Computed values

crystal; case; functional; remark; increase in resistance-area product over the clean boundary [fΩ m²]; area-normalized resistance [fΩ m²]; mean reflection coefficient for electrons [%]; conductance per area from the Landauer formula [×10¹⁵ S/m²]
Zn at the Σ9 (114)[1-10] symmetric tilt grain boundary in bcc W; substituting for W, 4.69 solute atoms per nm²; PBEsol + Landauer transport; "the same calculation in r2SCAN missed its lab check on pure metals' clean boundaries; may not be converged"; 0.42; 1.64; 60.9; 0.3715